Task: estimate the optB88-vdW//rev-vdW-DF2 result for NiCl2* + Si* → NiCl* + SiCl* on Si-terminated NiSi2(111) with a Si precoverage of 15.6 per nm² (surface cell area 1.15 nm²) (remark: the same calculation in rev-vdW-DF2 missed its lab check on clean surfaces' barriers; an adsorbed state may be short-lived; the surface itself rearranges; a lower path, on which other bonds change too, may exist; the path may rise further; only an estimate, as no saddle converged).
Answer: reverse activation barrier from the separately adsorbed products 1.22 eV

Q: What does r2SCAN+rVV10 give for dicobalt hexacarbonyl tert-butylacetylene adsorbed on bare β-Si3N4(0001) (molecular adsorption, coverage 0.67 nm⁻²) (remark: partly dissociated, with a bond stretched by over 18%; the surface is metastable, as it has a lower form; at best metastable, as a reacted form is lower in r2SCAN+rVV10; a bond of the surface opens)?
A: The shortest bond from adsorbate Co to surface Si is 2.22 Å, the shortest bond from adsorbate Co to surface N is 2.14 Å, the shortest bond from adsorbate C to surface Si is 1.80 Å, the shortest bond from adsorbate O to surface Si is 1.65 Å, the shortest bond from adsorbate C to surface N is 1.29 Å and the largest change in Co-C bond length on adsorption is 2.752 Å.

Task: estimate the LAK on r2SCAN geometries result for an O atom (bonded to 2 Ga and 1 Zn; 2.81 Å from the defect) at an O vacancy with one H 4.2 Å away (charge -1; as H on metal; the missing O was bonded to 2 In and 1 Zn; the metals nearest to the vacant site are In at 1.6 Å, In at 1.8 Å, Zn at 2.2 Å, Zn at 2.6 Å and In at 3.4 Å) in underdense amorphous InGaZnO4 of density 5.24 g/cm³ (remark: such values missed their lab check; a learned potential made the glass; metals trap two of the electrons, and in HSE06 such forms are almost never as stable as charge +1; the sign means little, as η is near 1).
Answer: quadrupole coupling C_Q of ¹⁷O 4.09 MHz

Q: What does DFT-HSE06 give for N on O's site in MgO in Fm-3m (net spin 1 μB at charge +2 and 2 μB at charge +1) (remark: one charge is never the lowest (negative U); a lower electronic state was found; such energies were too low in their lab check)?
A: The vertical emission energy if radiative (electron capture at charge +2) is 0.78 eV and the vertical photoionization energy (hole release from charge +2) is 5.76 eV.

Q: What does harmonic transition-state theory on optB88-vdW//rev-vdW-DF2 give for the SiH3N(CH3)2* → SiH2N(CH3)2* + H* step on Co/Si-terminated CoSi(100) carrying 2.6 preadsorbed acetylacetonate (acac) ligands per nm² (1.56 nm² cell, acac: acetylacetonate) (remark: the same calculation in rev-vdW-DF2 missed its lab check on clean surfaces' barriers; it may split as it lands; may be too fast, as any rise to the separated fragments isn't counted)?
A: The log10 of the forward rate constant in s⁻¹ (200 °C) is 7.6, the log10 of the forward rate constant in s⁻¹ (300 °C) is 8.0 and the log10 of the forward rate constant in s⁻¹ (400 °C) is 8.2.

Q: What does HSE06 on r2SCAN geometries give for an H atom (neighbours Ga at 1.53 Å (which has 3 O); nearest O at 2.37 and 2.40 Å) at interstitial H (charge -1; as H on metal; nearest metals Ga at 1.5 Å, Ga at 2.7 Å, Ga at 2.8 Å, Ga at 2.9 Å and Ga at 3.1 Å) in amorphous ternary oxide containing indium and gallium in a mole ratio of 1 to 5 (remark: such values missed their lab check, which had only other elements; a learned potential made the glass; usually not the lowest form at this charge)?
A: The quadrupole coupling C_Q of ²H is 0.082 MHz and the field-gradient asymmetry η is 0.05.

Task: estimate the DFT-r2SCAN result for the N_2O≡Si• dangling bond with added S, near the Si4O5N2/Si(001) interface (4.1 Å deep in a-Si4O5N2, measured from interface 1) (remark: one site in one model; the site was built around H, so may be tight; a lower structure may be missing; the passivant also bonds to other atoms; not checked against measurements).
Answer: binding energy (positive if bound) relative to a free S atom (charge -1 before and after) 3.41 eV, binding energy (positive if bound) relative to a free S atom (Fermi level at the VBM of Si) 2.34 eV, binding energy (positive if bound) relative to a free S atom (Fermi level at mid-gap of Si) 2.72 eV and binding energy (positive if bound) relative to a free S atom (Fermi level at the CBM of Si) 3.10 eV

Task: estimate the binary-encounter-Bethe (BEB) theory on G0W0 levels//ωB97X-D3(BJ) result for gaseous pyrimidine (remark: not checked against measurements).
Answer: total electron-impact ionization cross section at 70 eV 12.3 Å², total electron-impact ionization cross section at 100 eV 12.1 Å², total electron-impact ionization cross section at 200 eV 9.77 Å², total electron-impact ionization cross section at 500 eV 5.82 Å² and total electron-impact ionization cross section at 1000 eV 3.55 Å²

Task: estimate the PBEsol ΔSCF on r2SCAN+rVV10 geometries result for an O atom (bonded to C; O-C 1.14 Å; one of 3 alike) of intact adsorbed Mo(CO)6 on Pt(111) (clean surface) (surface coverage 0.94 nm⁻²) (remark: its lab check passed, but had no case like this; at best metastable, as a reacted form is lower; a charge-transfer final state, so the main line may lie higher).
Answer: core-level O 1s binding energy (from the Fermi level, calibrated to one measured line) 532.36 eV

Task: estimate the transition-state theory with Eckart tunneling on PW6B95-D3(BJ)//ωB97X-D3(BJ) result for the gas-phase protolysis Hf(OH)3F + H2O → Hf(OH)4 + HF (remark: the same calculation in ωB97M-V missed its lab check on rates).
Answer: log10 of the rate constant in cm³ molecule⁻¹ s⁻¹ (100 °C, high-pressure limit) -16.8, log10 of the rate constant in cm³ molecule⁻¹ s⁻¹ (200 °C, high-pressure limit) -15.5, log10 of the rate constant in cm³ molecule⁻¹ s⁻¹ (300 °C, high-pressure limit) -15.0 and log10 of the rate constant in cm³ molecule⁻¹ s⁻¹ (400 °C, high-pressure limit) -14.6

Task: estimate the DFT-PBEsol result for α-In2Se3-type Ga2SeTe2 QL, atomic order Se-Ga-Te-Ga-Te (bottom first) (relative to the polar form with its fourfold metal at the bottom, AbCaB form (both metals sixfold, middle anion centred), own relaxed lattice) (remark: not checked against measurements; rough, as the gap is nearly or fully closed; the gap closes away from the polar form, so it's sensitive to the k-mesh).
Answer: energy relative to the polar form 68.69 meV per 5-atom cell

Q: What does harmonic transition-state theory on r2SCAN+rVV10//rev-vdW-DF2 give for Si3H8* → SiH3SiH2SiH2* + H* on the Si-terminated Mo3Si(110) surface with 3.7 N(CH3)2/nm² preadsorbed (surface cell area 1.35 nm²) (remark: the same calculation in rev-vdW-DF2 missed its lab check on clean surfaces' barriers; the layer rearranges into a higher form than its reference, and a lower one may exist; an adsorbate has partly split; the search may have missed a lower arrangement of the layer)?
A: The log10 of the forward rate constant in s⁻¹ (200 °C) is 10.4, the log10 of the forward rate constant in s⁻¹ (300 °C) is 10.8 and the log10 of the forward rate constant in s⁻¹ (400 °C) is 11.1.

Task: estimate the HSE06 on r2SCAN geometries result for amorphous GeS2 with one added Rh atom (Fermi level in the centre of the gap) (remark: not checked against measurements; a learned potential made the glass; no lower charge was tried; the guest binds to a flaw of the glass in some cells).
Answer: most stable charge state -1 e

Q: What does DFT-HSE06 give for H_i-H_i in zircon (ZrSiO4) (charge +1, spin 1/2, about C1 symmetry, nucleus: Si with 4 O at 1.60 to 1.69 Å, 3.87 Å from the atom with the most spin) (remark: this charge is never the stable one; the isotropic part lacks core polarization)?
A: The isotropic ²⁹Si hyperfine coupling a is -7.70 MHz and the axial ²⁹Si hyperfine coupling b (A∥ = a + 2b) is -0.49 MHz.

Task: estimate the r2SCAN+rVV10 result for the band of the symmetric N-C stretch of CH3 bonded to N (one mode per cell) at the reacting site before the step O-H* + (O)2Hf(C5H5)(NMe2)* → (O)3Hf(C5H5)* + HNMe2 (earlier: HfCp(NMe2)3 binds at O-H and loses NMe2 as HNMe2, then the grafted group loses NMe2 as HNMe2 to another O-H) on amorphous SiO2 with a surface OH density of 4.1 nm⁻² (cell area 1.5 nm²) (remark: one small patch, and a learned potential made the glass).
Answer: mean length of the stretching bonds 1.454 Å, Cartesian force constant between the bond's two atoms (along the bond) 19.8 eV/Å² and share of the named motion in the band 56 %

Task: estimate the r2SCAN ΔSCF result for an O atom (neighbours Zn at 1.86 Å (which has 4 O), Ga at 1.89 Å (5 O), Ga at 1.92 Å (5 O)) in amorphous Ga-Zn oxide (Ga:Zn = 2:1) (defect-free, quenched sample 5) (remark: not checked against measurements; a learned potential made the glass).
Answer: core-level O 1s binding-energy shift (relative to its element's mean in the defect-free film) -0.29 eV

Task: estimate the G0W0@ωB97X-D3(BJ)//ωB97X-D3(BJ) result for gaseous TiH2Cl2 (name: dichlorodihydridotitanium) (remark: not checked against measurements).
Answer: binding energy of occupied level 1 (counted from the highest, with levels of like energy grouped) 11.8 eV, binding energy of occupied level 2 (counted from the highest, with levels of like energy grouped) 12.1 eV, binding energy of occupied level 3 (counted from the highest, with levels of like energy grouped) 12.4 eV, binding energy of occupied level 4 (counted from the highest, with levels of like energy grouped) 12.7 eV, binding energy of occupied level 5 (counted from the highest, with levels of like energy grouped) 12.9 eV and binding energy of occupied level 6 (counted from the highest, with levels of like energy grouped) 13.4 eV

Q: What does r2SCAN on HSE06 geometries give for vanadium incorporated on the Sn sublattice in rutile SnO2 in P4_2/mnm (charge 0, spin 1/2, about D2h symmetry, nucleus: Sn with 6 O at 2.06 to 2.08 Å, 3.7 Å from the atom with the most spin, mean of 4 alike)?
A: The net spin on the atom (in its Voronoi cell) is 0.003 electrons.

Task: estimate the RPBE on r2SCAN geometries result for Ga substituting for W in amorphous Ru46W28N26 (mean value over the sites sampled) (remark: not checked against measurements; a learned potential made the glass; only 2 sites gave a value).
Answer: substitution energy (against bulk Ga and bulk W) 0.71 eV

Task: estimate the DFT-HSE06 result for a Ga dangling bond (backed by three N) with added NH2 near the interface of HfO2 on GaN(0001) (0.7 Å into the GaN from interface 1, the Ga face, (0001), of GaN against HfO2) (remark: one site in one model; a metastable level; a lower structure may be missing; the passivant also bonds to other atoms; its depth differs with its charge; this method missed its lab check).
Answer: transition level above valence band of GaN (+2/+1) 1.47 eV and transition level above valence band of GaN (+1/0) 0.15 eV

Task: estimate the DFT-HSE06 result for H_i-Be_Ga in monoclinic Ga2O3 (ground-state structure at each charge state q) (remark: the supercell may bias an open shell's anisotropy; not checked against measurements).
Answer: lowest principal value of the elastic dipole (positive if it expands the crystal) (charge +1, Fermi level at the valence band top) -10.3 eV, middle principal value of the elastic dipole (positive if it expands the crystal) (charge +1, Fermi level at the valence band top) -5.8 eV and highest principal value of the elastic dipole (positive if it expands the crystal) (charge +1, Fermi level at the valence band top) -0.1 eV

Task: estimate the PBEsol on r2SCAN geometries result for an Au_V center in V2AlC in P6_3/mmc (remark: not checked against measurements).
Answer: solution energy (against bulk Au and bulk V) 3.24 eV

Q: What does r2SCAN+rVV10 give for a Ta monomer on Au(111) (remark: the adatom is metastable, as it's lower once it enters or rearranges the surface)?
A: The distance to the nearest Au atom (at its lowest site) is 2.48 Å, the height above the clean surface's outermost atom (at its lowest site) is 1.53 Å, the Bader charge (at its lowest site) is 1.31 e and the magnitude of its Hirshfeld spin moment (at its lowest site) is 1.07 μB.

Task: estimate the r2SCAN+rVV10//rev-vdW-DF2 result for the growth of solid Ti5Si3 from vapor-phase reactants (5 TiI4 + 23 SiH3N(CH3)2 → Ti5Si3 + 23 CH3NCH2↑ + 20 SiH3I↑ + 16 H2↑) (remark: this method missed its lab check, putting depositions too far uphill).
Answer: electronic reaction energy 40.40 eV, reaction free energy with each gas at 1 bar (200 °C) 15.82 eV, reaction free energy with each gas at 1 bar (300 °C) 11.64 eV and reaction free energy with each gas at 1 bar (400 °C) 7.43 eV

Q: What does r2SCAN with semicore states give for an In atom (bonded to 5 O at 2.05 to 2.23 Å) in amorphous In-Ga oxide (In:Ga = 2:1) (defect-free, quenched sample 6) (remark: such values missed their lab check, which had only other elements; a learned potential made the glass; the sign means little, as η is near 1)?
A: The quadrupole coupling C_Q of ¹¹⁵In is 295 MHz.

Q: What does ωB97M-V/SMD//B3LYP-D4 with 12 explicit outer waters and a learned potential's vibrations give for the aqueous conversion of [Ti(C2O4)2(OH)(H2O)]⁻ (octahedral, singlet, ligand bound by 4 carboxyl O) to [Ti(C2O4)2(OH)(H2O)2]⁻ (pentagonal bipyramidal, singlet, ligand bound by 4 carboxyl O) (balanced by liquid water; ligand, in any protonation state: oxalate) (remark: not checked against measurements; unsure by about 10 kJ/mol)?
A: The standard Gibbs energy change at 25 °C is 10.0 kJ/mol.

Q: What does PBEsol at r2SCAN's lattice give for Zn_In-Si_In in cubic In2O3 (charge state 0, C1 symmetry) (remark: the structure may be metastable in r2SCAN)?
A: The mean distance from Si to 4 O neighbours (for the defect's Si) is 1.705 Å.

Q: What does binary-encounter-Bethe (BEB) theory on G0W0 levels//ωB97X-D3(BJ) give for gaseous CClI3 (name: chlorotriiodomethane) (remark: this method missed its lab check)?
A: The peak total electron-impact ionization cross section is 21.8 Å².

Task: estimate the r2SCAN with semicore states result for a Zn atom (bonded to 4 O at 1.98 to 2.04 Å) (the higher in coupling of 2 such) in amorphous ternary oxide containing gallium and zinc in a mole ratio of 1 to 5 (no defects, quench #6) (remark: such values missed their lab check; a learned potential made the glass).
Answer: quadrupole coupling C_Q of ⁶⁷Zn 38.6 MHz

Task: estimate the CCSD(T)//ωB97X-D3(BJ) result for the gas-phase ligand exchange TiI4 + Ga(CH3)3 → Ti(CH3)I3 + Ga(CH3)2I (remark: not checked against measurements).
Answer: reaction enthalpy at 298 K 7.6 kJ/mol

Q: What does PBEsol on r2SCAN+rVV10 geometries give for perovskite BaZrO3 with 1 Zr replaced by Si in a supercell of 8 formula units (stress-free, space group Cm, pseudocubic axes a ≤ b ≤ c) (remark: not checked against measurements; its symmetry isn't settled)?
A: The mean Born effective charge of Ba along a is 2.76 e, the mean Born effective charge of Ba along b is 2.76 e, the mean Born effective charge of Ba along c is 2.76 e, the mean Born effective charge of Zr along a is 6.02 e, the mean Born effective charge of Zr along b is 6.02 e and the mean Born effective charge of Zr along c is 6.02 e.

Task: estimate the PBEsol on HSE06 geometries result for vanadium (V, which isn't a vacancy) on Y's site in cubic Y2O3 in Ia-3 (charge -1, spin 3/2, on the Y site with 6 O at a mean 2.28 Å, about S6 symmetry).
Answer: net spin on all the O atoms 0.28 electrons, net spin on all the V atoms 2.66 electrons and net spin on all the Y atoms 0.07 electrons